DFT results

Task: estimate the DFT-HSE06 result for AlAsO4 [C2221] (-3% biaxial strain in the (001) plane, other dimensions held).
Answer: mean nearest-neighbour (NN) spacing 1.687 angstrom, shortest bond length from O to its first coordination sphere 1.675 angstrom and longest O–X distance (X = first-shell neighbor) 1.747 angstrom

Task: estimate the PBEsol+DMFT result for MnRh5Co2 [I4/mmm].
Answer: largest persistent d-electron local moment in the paramagnet 3.032 Bohr magnetons and instantaneous d-shell moment (maximum over sites) 3.385 Bohr magnetons

Task: estimate the DFT-PBEsol result for NaLiB2C2 [P-6m2] ([0001] axis strained uniaxially by +1%) (remark: doubtful).
Answer: effective mass of electrons 1.11 m_e

Q: What does PET-OMat-S (machine-learned potential) give for Au2NiSn [P4/nmm]?
A: The elastic stiffness c44 is 4.10 GPa, the isotropic Poisson ratio (VRH) is 0.456, the polycrystalline P-wave velocity is 2.989 km s⁻¹, the transverse wave speed c_T in a polycrystalline solid is 0.852 km s⁻¹ and the elastic Debye temperature θ_D is 112.0 K.

Q: What does DFT-r2SCAN give for Li6AsBi [P-6m2]?
A: The harmonic average of the effective mass of holes over crystal directions is 0.323 m_e, the Hill shear modulus is 24.89 GPa, the Young's modulus E in the Hill approximation is 58.70 GPa, the elastic stiffness c11 is 74.72 GPa and the elastic stiffness c12 is 18.82 GPa.

Q: What does DFT-PBEsol give for Fe6PtNi [P4/mmm] (P4/mmm ordering, 67% unlike pairs) (remark: doubtful: the cells may differ in a second way, such as a distortion that only some of them made, so their differences needn't come from the stated change)?
A: The total energy with respect to the Fm-3m-ordered phase is -17.57 meV/atom.

Task: estimate the PET-OMAD-S (machine-learned potential) result for Mo2In2C [P63/mmc] (remark: without LO-TO splitting).
Answer: maximum zone-center phonon frequency (no LO-TO splitting) 616 1/cm

Task: estimate the DFT-r2SCAN result for LiAg2TaSe4 [C2].
Answer: average volume per atom 27 Å^3/atom

Q: What does SCAN+rVV10 give for Zn3Hg3Se5Te [C2/m]?
A: The calculated energy band gap is 0.0 eV.

Q: What does DFT-PBEsol give for AlB2 [P6/mmm] ([1-100] axis strained uniaxially by -2%)?
A: The average volume per atom is 8 Å^3/atom.

Task: estimate the DFT-r2SCAN result for Ag2Sb2MnTe6 [C2/m].
Answer: incompressibility 41 GPa

Task: estimate the DFT-PBEsol result for Hf3Zr3PtSb2 [P-62m] (+1% biaxial strain parallel to (0001)).
Answer: average volume per atom 21 Å^3/atom